Calculated properties

r2SCAN+D3(BJ) predicts that CsClF6 in R-3 (remark: doubtful: it includes the strain energy of another functional's geometry) has an E_f of -1.30 eV/atom. GW (G0W0@PBE) predicts that In2Sc2P3F3 in C2 (uniaxially strained by +1.5% along [010]) has a calculated smallest direct gap of 1.415 eV. optB88-vdW predicts that Cd5Zn3La2 in C2 has a calculated energy band gap of 0.00 eV. PBEsol+U predicts that FeCsI2Br in C2/m (120-degree spiral spin configuration) has a magnetic moment of 0.00 μB per atom. PBEsol+D3 gives orthorhombic tridymite (SiO2) in C2221 (+3.6% shear strain between [001] and [100]) an energy difference ΔE with respect to the unstrained lattice of 1.382 meV/atom and a shear stress of 0.902 GPa. TASK predicts that 4H-SiC has a hole effective mass (harmonic mean over directions) of 0.594 m0. As measured, it has a hole mass of 1 m_e (4H, 300 K). DFT-r2SCAN gives InKAs in C2/m (remark: without LO-TO splitting) a maximum zone-center phonon frequency (no LO-TO splitting) of 193 cm^-1. DFT-HSE06 predicts that In4P3Bi in I-42m has an E_f of -0.21 eV/atom. DFT-r2SCAN predicts that SrCoHgGa2 in P4/mmm has an average volume per atom of 21.4 A^3/atom. N12 predicts that FeRb3H6 in Fm-3m has an E_f of 0.04 eV/atom. DFT-HSE06 gives Al4CuPtBa2 in Amm2 a N(E) within ~0.2 eV of E_F of 0.403 states/eV per atom. HSE06+D3 gives C22H12S4 in P-1 (at a pressure of 4 GPa) an electron band mass of 2.54 m0. LAK gives Ga5IrLa in P4/mmm (remark: doubtful: it includes the strain energy of another functional's geometry) an E_f of -0.59 eV/atom. DFT-r2SCAN gives C6H5NSe3 in P21/m (at a pressure of 1 GPa) a hole effective mass (harmonic mean over directions) of 1.817 m0. DFT-PBEsol gives CsRb3Cd4O2Se4 in P1 an electron band mass of 0.20 m0. MACE-MPA-0 (machine-learned potential) predicts that Fe2PbCl6 in P-31m has an incompressibility of 36 GPa. PBEsol+SOC gives SnCo2Ni5 in I4/mmm a N(E) within ~0.2 eV of E_F of 1.033 states/eV per atom, a largest single-site spin moment (m_max) of 1.670 Bohr magnetons and a maximum magnitude of the site-projected orbital moment of 0.082 Bohr magnetons. RPA@r2SCAN gives V2WTaC4 in C2/m an E_f of -0.39 eV/atom. rev-vdW-DF2 predicts that Hf3PtS2Se6 in P2/m has a calculated smallest direct gap of 0.202 eV. MACE-MPA-0 (machine-learned potential) predicts that HfY5N6 in C2/m (at a pressure of 5 GPa) has an average volume per atom of 13.8 A^3/atom. DFT-HSE06 predicts that PbTi2N in R-3m has a N(E) within ~0.2 eV of E_F of 0.422 states/eV per atom and an average band velocity magnitude at E_F of 5.488 10⁵ m/s. DD-r2SCANH predicts that BaHfTa2O8 in P-3m1 has a calculated smallest direct gap of 7.700 eV. HSEsol predicts that ZnNa2Br4 in Cmmm (under biaxial strain of +2% in the (001) plane, other dimensions fixed) has a calculated energy band gap of 4.33 eV. HSE06+D3(BJ) predicts that C6H3F5O3Se in P-1 (at 0.5 GPa) has an average volume per atom of 11.3 A^3/atom. DFT (LDA) gives Mg5CdS5Se in P3m1 a calculated smallest direct gap of 2.071 eV. DFT-HSE06 predicts that W3Se2Te4 in P-6m2 (remark: doubtful: it includes the strain energy of another functional's geometry) has an E_f of -0.26 eV/atom. LDA+SOC predicts that Ne in Im-3m (remark: doubtful) has a hole effective mass (harmonic mean over directions) of 5.743 m0. DFT (LDA) gives PbCuHf in P63/mmc (at the lattice parameters of HfCuSn) a N(E) within ~0.2 eV of E_F of 0.328 states/eV per atom. OFR2 gives UPt2In in I4/mmm (+3% biaxial strain in the (001) plane, other dimensions held) a magnetic moment of 0.00 μB per atom. DFT-PBEsol predicts that Li4IrO4 in I4/m (remark: not the ground state) has an average volume per atom of 10.3 A^3/atom. AM05 gives Ta2Ti2N3 in I4/mmm a N(E) within ~0.2 eV of E_F of 0.504 states/eV per atom. WC gives Mg8SeTe7 in Fmm2 (biaxial ε_∥ = -1.5%, (100) plane) an electron band mass of 0.18 m0.